Simulation summary

HSE06 hybrid DFT run on tetragonal ThAsS (P4/nmm, tetragonal), (100) surface, 4.0 Å film finished: work function φ = 4.8 eV
DFT (PBEsol) run on tetragonal MgVGe (magnesium vanadium germanide) (P4/nmm, tetragonal) finished: average DOS within approximately ±0.4 eV of the Fermi level = 0.541 states/eV per atom
r2SCAN+rVV10 run on orthorhombic Ta6Mo5Co intermetallic (Immm, orthorhombic) finished: E_form = -0.2 eV per atom
HSE06 hybrid DFT run on monoclinic BaLaNiBiO6 (Cm, monoclinic), P_Bi center, 1 in 4 (remark: doubtful: it includes the strain energy of another functional's geometry) finished: substitutional energy = -10.1 eV
r2SCAN meta-GGA run on rhenium ditelluride, neutral V_Te center (site 1 of 4) in a sheet, 36-atom cell, Te-rich finished: formation energy = 3.0 eV
r2SCAN+SOC run on tetragonal Zn2In3 intermetallic (P4/mbm, tetragonal), (100) surface, 10.8 Å film (remark: doubtful: it includes the strain energy of another functional's geometry) finished: surface energy per unit area = 0.5 J m-2
MACE-MPA-0 (machine-learned potential) run on orthorhombic ordered Ba0.5Sr0.5Sn2O3 (Amm2, orthorhombic) finished: average volume per atom = 21 Å^3/atom
DFT-LDA run on Sr3Ti2RuO9 (Cmmm), Nb substituting for Ti, 1 in 4 (remark: doubtful) finished: spin polarisation in the vicinity of the Fermi level = -5.76 %
DFT (PBEsol) run on MgSc2B6 (magnesium scandium boride), (10-10)-oriented slab, about 14 Å thick ({11-20} on the underlying hexagonal axes) finished: cell parameter a = 3.486 angstrom, b-axis lattice constant = 5.379 angstrom, mean nearest-neighbor separation = 1.972 angstrom, distance between the outermost atomic planes = 12.60 angstrom
GAM run on rhombohedral Rb3K2CuP2 (rubidium potassium copper phosphide) (R-3m, rhombohedral) finished: conduction-band effective mass = 0.21 m0
DFT-LDA run on tetragonal W4Rh5Zn intermetallic (P4/mmm, tetragonal), (110) surface, 7.8 Å film (remark: doubtful) finished: average DOS within approximately ±0.2 eV of the Fermi level = 0.991 states/eV per atom
HSE06+D3 run on HgNO3I (Pnma), sheet, 1 layer finished: IP = 7.8 eV
r2SCAN meta-GGA run on Sr4AuGa (P4/mmm), (110) surface, 10.9 Å film finished: average DOS within approximately ±0.2 eV of the Fermi level = 0.913 states/eV per atom
r2SCAN meta-GGA run on V2W5Mo5 (C2/m), neutral Mo vacancy (site 3 of 3), 36-atom cell finished: average DOS within approximately ±0.4 eV of the Fermi level = 0.547 states/eV per atom
DFT (PBEsol) run on orthorhombic Mo5RuIrAl intermetallic (Pmm2, orthorhombic), neutral Ir_Ru center, 32-atom cell, from the pure elements finished: formation energy = -0.1 eV
BEEF-vdW run on orthorhombic BaPd2Al5 intermetallic (Immm, orthorhombic), (010) surface, 14.6 Å film finished: work function φ = 3.6 eV
DFT (PBEsol) run on Fe3PtNi2 (Pmma), (100) surface, 3.6 Å film finished: work function φ = 4.8 eV
HSE06 hybrid DFT run on KPrS2 (R-3m), (11-20) surface, 4.1 Å film (remark: doubtful: differences from other cells or methods may come from unequal k-meshes, smearings or other settings) finished: largest atomic spin magnetic moment = 1.954 μB
r2SCAN meta-GGA run on monoclinic ordered Ga0.6Al0.4P0.4As0.6 (C2, monoclinic), Fe_Ga center (next to 3 As and 1 P), 1 in 9 finished: cell parameter a = 12.48 angstrom, b-axis lattice constant = 5.587 angstrom, lattice parameter c = 8.826 angstrom, ⟨d_NN⟩ (dopant site, 4-fold coordination) = 2.407 angstrom, relative change in volume per atom = -0.099 %
r2SCAN+rVV10 run on monoclinic ordered CuAlS0.5Se1.5 (C2, monoclinic), Co_Cu center, 25% Co finished: net magnetic moment of the simulation cell (spin only) = 2 μB, largest atomic spin magnetic moment = 1.827 μB
r2SCAN meta-GGA run on cubic ScZrRu2 intermetallic (Fm-3m, cubic), neutral Zr_Ru center, 32-atom cell, from the pure elements finished: formation energy = 2.6 eV
DFT (PBEsol) run on monoclinic CuSn2GaO4 (copper tin gallium oxide) (C2/m, monoclinic), (100) surface, 16.9 Å film finished: IP = 4.5 eV
rev-vdW-DF2 run on GaAl2N3 (Cc), (010) surface, 9.4 Å film finished: IP = 5.9 eV
HSE06 hybrid DFT run on orthorhombic Pt2PdGe (platinum palladium germanide) (Fmmm, orthorhombic), Si_Ge center, 1 in 8 finished: substitutional energy = -0.6 eV